| compound | space group | case | functional | remark | result |
|---|---|---|---|---|---|
| one Au adatom on freestanding perfect 1H-WSe$_2$ monolayer with the in-plane lattice expanded by 4% biaxially | - | - | RPBE on r²SCAN+rVV10 geometries | not checked against measurements | through-plane migration barrier across the sheet from the landing site 2.63 eV |
| gaseous LaMe3 | - | name: trimethyllanthanum | ωB97X-D3(BJ) | - | distance from the lanthanum centre to a ligand carbon atom 2.490 Å; C-La-C bond angle (min.) 108 degrees; maximum C–La–C valence angle 109 degrees |
| amorphous In-Ga-Zn-O (In:Ga:Zn = 5:1:6) | - | Zn atom (bonded to 4 O at 1.87 to 2.11 Å), non-defective cell, melt-quench realization 3 | r²SCAN with semicore states | such values missed their lab check; a learned potential made the glass | ⁶⁷Zn quadrupolar coupling constant C_Q -20.8 MHz |
| Al | Fm-3m | H_i-S_Al defect pair (S off-center), periodic simulation cell of 108 sites | RPBE on rescaled r²SCAN geometries | not checked against measurements; takes r2SCAN's k-mesh correction, which is too large for this functional; may include binding to the vacancy beside S; only an order of magnitude, with no vibrational entropy | log₁₀ K$_{eq}$ for the pairing reaction X + Y ⇌ XY at 100 °C (dilute limit, concentrations normalized per host atom) 4.0; log₁₀ K$_{eq}$ for the pairing reaction X + Y ⇌ XY at 400 °C (dilute limit, concentrations normalized per host atom) 2.1 |
| native oxide of molybdenum, modeled as amorphous MoO$_3$ with 4.1 OH per nm² | - | reaction O-H* + Mo(NMe2)4 → O-Mo(NMe2)3* + HNMe2 (Mo(NMe2)4 = tetrakis(dimethylamido)molybdenum), supercell area 1.46 nm², p$_{gas}$ = 10 Pa | transition-state theory on rev-vdW-DF2//r²SCAN+rVV10 | this method missed its lab check on sticking probabilities; a higher saddle may lie on the way; a structure isn't fully relaxed; an unconfirmed saddle; one patch of a glass that a learned potential made | Arrhenius activation energy for reaction from the adsorbed state (250 °C) 0.74 eV; log10 of the first-order rate constant for reaction of the adsorbed species, in s⁻¹, at 250 °C 4.6; log10 of the reaction probability at 250 °C 0.0 |
| MgZn2-type Ag$_2$K | - | - | r²SCAN | - | unit-cell edge length a 5.810 Å; lattice parameter c 9.885 Å |
| amorphous In-Ga-Zn oxide (In:Ga:Zn = 1:2:1) | - | Zn atom (neighbours O at 1.90, 1.91 and 2.17 Å; H at 1.70 Å; nearest metal In at 3.11 Å; 1.7 Å from the defect) at an O vacancy holding two H (charge +2; as one H on metal and a hydroxyl; the missing O was bonded to 1 In, 2 Ga and 1 Zn; nearest metals Zn at 1.8 Å, In at 2.0 Å, Ga at 2.4 Å, Ga at 2.8 Å and Ga at 3.2 Å) | HSE06 ΔSCF on r²SCAN geometries | not checked against measurements; a learned potential made the glass; includes a lasting rearrangement of the glass; without the cell's charged background, about 0.2 eV higher per unit of positive charge | Zn 2p core-level binding energy shift relative to the Zn average in the defect-free film 0.31 eV |
| pristine molybdenum (110) substrate | - | C atom (in C5O5W; bonded to O and W; one of 2 alike) of the adsorbed product of the step W(CO)6 → W(CO)5* + CO*, coverage = 0.89/nm2 | r²SCAN+rVV10 | the product may have lower forms | interatomic distance between bonded C and O atoms 1.14 Å; interatomic distance between bonded C and W atoms 2.03 Å; vertical position with respect to the top non-H surface atom prior to adsorption 3.8 Å |
| amorphous In-Ga-Zn oxide (In:Ga:Zn = 4:2:3) | - | In atom (bonded to 5 O; 3.21 Å from the defect) at an O vacancy (charge 0; the missing O was bonded to 1 In, 1 Ga and 1 Zn; nearest metals Ga at 1.5 Å, In at 1.7 Å, Zn at 2.3 Å, In at 3.2 Å and Zn at 3.4 Å) | r²SCAN | such values missed their lab check, which had only other elements; a learned potential made the glass; the sign means little, as η is near 1 | C_Q(¹¹⁵In) 137 MHz; quadrupolar asymmetry parameter η$_Q$ 0.91 |
| RuCp2 adsorbed on aminated monoclinic HfO2(001), with 3.8 bridging NH2 and 3.8 bridging OH per nm² | - | molecular adsorbate, areal density 0.95 nm⁻² | r²SCAN+rVV10 | the surface is metastable, as it has a lower form | shortest nonbonded distance from H of the adsorbed species to Hf of the substrate surface 2.82 Å; maximum adsorption-induced Ru–C bond length change 0.011 Å |
| the gas-phase ion-pair formation e⁻ + VO(OiPr)2 → V(OiPr)2⁺ + O⁻ + e⁻ | - | - | ωB97M-V//ωB97X-D3(BJ) | not checked against measurements | reaction threshold energy from thermochemistry at 0 K 11.20 eV |
| t-Hf$_{0.5}$Zr$_{0.5}$O$_2$:Er (P42/nmc) with 6.25% Er on the cation sublattice and 1.56% charge-compensating V_O on the O sublattice | - | on a (001) polar-phase template at 0% epitaxial strain, in its own energetically favored orientation, one Hf$_{15}$Zr$_{15}$Er$_2$O$_{63}$ quasirandom configuration | r²SCAN+rVV10 | the tetragonal cell is distorted, and is tetragonal only on average | ECN of O 3.3; average length of bonds to O 2.146 Å |
| amorphous InGaZnO$_4$ | - | O atom (bonded to 2 Ga and 2 Zn; 3.40 Å from the defect) at interstitial H (charge -1; as a hydroxyl; nearest metals Zn at 2.4 Å, Ga at 2.6 Å, In at 2.6 Å, In at 2.9 Å and Zn at 3.2 Å) | r²SCAN | not checked against measurements; a learned potential made the glass; it may ionize in a larger cell; metals trap two of the electrons, and in HSE06 such forms are almost never as stable as charge +1; includes a lasting rearrangement of the glass; without the cell's charged background, about 0.2 eV higher per unit of positive charge; with the core hole its sign may differ | initial-state oxygen 1s core-electron binding energy minus its mean value in the film without defects 0.67 eV; initial-state O 1s core-level binding energy shift relative to the same atom in the defect-free structure 0.06 eV |
| unsupported 8-cation-layer Hf$_{0.5}$Zr$_{0.5}$O$_2$ (110) slab cleaved from the monoclinic P21/c phase | - | clean (2×1) slab, Hf planes alternating with Zr planes | r²SCAN+rVV10 | not checked against measurements | mean bond length of oxygen with 2 cation neighbours on the face of lower vacuum level E$_{vac}$ 1.99 Å; average net charge from Bader partitioning for oxygen bonded to 2 cations at the surface with the lower vacuum energy level -1.24 e; mean bond length of oxygen with 3 cation neighbours on the face of lower vacuum level E$_{vac}$ 2.11 Å; average net charge from Bader partitioning for oxygen bonded to 3 cations at the surface with the lower vacuum energy level -1.31 e |
| ScAl$_3$ | Pm-3m | free-standing (110) slab, 0.72 nm thick,, 5 atomic layers thick, Al-terminated top and bottom, top side covered with 4.2 ordered H adatoms per nm² | r²SCAN | not checked against measurements | adsorption energy per H atom relative to ½ H$_2$ (negative = bound, no ZPE) -0.32 eV |
| theta-Al$_2$O$_3$ | - | oxygen divacancy (VO–VO), lowest formation energy configuration for each q | DD-r²SCAN | not checked against measurements | lowest eigenvalue of the elastic dipole tensor in charge state 0 (positive for lattice expansion) -12.5 eV; second-largest principal component of the elastic dipole tensor for charge state 0 (positive if the defect expands the lattice) -2.9 eV; largest principal value of the elastic dipole tensor in charge state 0 (positive for lattice expansion) -1.3 eV |